First-principles data

| compound | system | functional | remark | result |
|---|---|---|---|---|
| aqueous cleavage of the Sn-O bond of Sn(CH3)(OH)2-OSn(OH)2CH3 (a cluster model of a tin-oxo resist) by Cl⁻ | plus 3 explicit H2O, etchant conc. 1 M, route beginning with attachment of the incoming group to the metal | ωB97M-V/C-PCM//B3LYP-D4 | this method missed its lab check; in ωB97M-V/SMD it lies below a neighboring minimum, so is no barrier from that side; includes the metal's uptake of water; the metal may hold too few waters; forms with a further bridge, which can be much lower, were left out | Gibbs energy of the first transition state relative to the separated reactants (Sn-Cl forms, 25 °C) -8.1 kJ/mol |
| reaction of the HF2⁻ ion with SiH(GeH3)F-H (a cluster model of SiGe) in water that breaks the Si-H bond | 3 additional explicit water molecules, 1 M etchant, associative mechanism | DLPNO-CCSD(T)/CBS//B3LYP-D4 plus ωB97M-V/SMD solvation | this method missed its lab check; in ωB97M-V/SMD it lies below a neighboring minimum, so is no barrier from that side | Gibbs energy of the first transition state relative to the separated reactants (Si-F forms and H transfer, 25 °C) 29.2 kJ/mol |